First-principles data

| Crystal | Space group | Method | Result |
|---|---|---|---|
| Dion–Jacobson RbSr2Ta3O10 | - | the Bethe-Salpeter equation (on r²SCAN's bands) | binding energy of the lowest singlet exciton by the Bethe-Salpeter equation 0.475 eV; height of the lowest singlet exciton above the lowest triplet 3.5 meV |
| Zn(CN)(NH2) | Pmc21 | the Bethe-Salpeter equation (on r²SCAN's bands) | binding energy of the lowest singlet exciton by the Bethe-Salpeter equation 0.905 eV; height of the first bright exciton above the lowest singlet 0.000 meV; separation of the lowest singlet from the first that isn't dark 0.000 meV; total oscillator strength of the first bright exciton 0.57 per nm³; best-polarised oscillator strength of the first bright exciton 1.7 per nm³; height of the lowest singlet exciton above the lowest triplet 76.6 meV |